Simulation summary

We ran r²SCAN on Al substituting for Ga in Ga2S2Se (space group I41md) (1 in 12) and found that its substitution energy is -0.96 eV.
We ran r²SCAN on Sn substituting for Ge in CaPtGe (space group P31m) (1 in 9) and found that its N(E) within ~0.4 eV of EF is 0.407 states/eV per atom.